Computed values

Crystal; Space group; System; Functional; Remark; Result; experimental value
SrBa3N2F2; Cm; -; AFQMC on the volume (with the RPA's size correction); -; "volume by AFQMC 21.66 Å³ per atom; correction by AFQMC to the volume -0.9 %; bulk modulus by AFQMC 51 GPa"; -
Pt8Zr; I4/mmm; (411) surface; r²SCAN; -; work function 5.16 eV; -
Co5Mn6Ge; Cmmm; -; r²SCAN; -; "density 7.96 g/cm³; energy above competing phases 43 meV/atom; cohesive energy 4.10 eV/atom; states at Fermi level 0.56 per eV per atom"; -
Rh5BaP3; Cmcm; (130) surface; r²SCAN; -; surface energy 1.34 J/m2; -
Bi2SrO6; P-31m; -; r²SCAN; -; formation energy -1.49 eV/atom; -
Ba2S3; I41md; -; r²SCAN; -; bulk modulus 37 GPa; -
RuPbF6; P-1; -; HSE; -; calculated least direct gap 2.30 eV; -
inverse spinel magnesium orthostannate; Imma; -; HSE; -; calculated least direct gap 4.48 eV; -
Pb2Fe3; R-3m; -; r²SCAN; -; formation energy 0.29 eV/atom; -
Al2Te2Se; Imm2; -; r²SCAN; -; "shear modulus 17 GPa; Young's modulus 43 GPa"; -
Gd2Ba3O7; I4/mmm; (107) surface; r²SCAN; -; surface energy 0.58 J/m2; -
SnO2; I-42d; -; r²SCAN; -; bulk modulus 13 GPa; SnO2 (P42/mnm): bulk modulus = 205 GPa
Y2GeP; Cmcm; -; r²SCAN; -; net magnetic moment 0.00 μB/atom; -
IrZr2; I4/mcm; (312) surface; r²SCAN; -; work function 3.82 eV; -
Rh3FeSr6O12; R32; -; r2SCAN+U; the magnetic order is undecided; "largest atomic moment 3.96 μB; magnetisation 0.20 T; lead of parallel spins over the best other order -1 meV per magnetic atom"; -
Cd3Mg2TeS4; P21; (100) surface; r²SCAN; -; surface energy 0.42 J/m2; -
NaB3S5; P1; -; HSE; -; calculated least direct gap 3.48 eV; -
CdLiPS4; I-4; -; HSE; -; calculated least direct gap 4.33 eV; -
FeCaLiN2; P21/c; (101) surface; r²SCAN; -; surface energy 1.33 J/m2; -
V6O13 (hexavanadium tridecaoxide); C2/m; -; HSE; -; formation energy -2.48 eV/atom; formation enthalpy = -1062 kcal/mol (298 K)
GdNi3Al9; R32; -; r²SCAN; -; "density 4.61 g/cm³; energy above competing phases -17 meV/atom; cohesive energy 4.41 eV/atom; states at Fermi level 0.18 per eV per atom"; -
Sc2Co2O3Se2; Immm; -; HSE; -; calculated least direct gap 1.28 eV; -
Ni3P-type Ta3Ge; -; -; r²SCAN; -; volume 17.3 Å³/atom; -
Ni4Cu3CaO12; Im-3; (100) surface; r²SCAN; -; work function 5.83 eV; -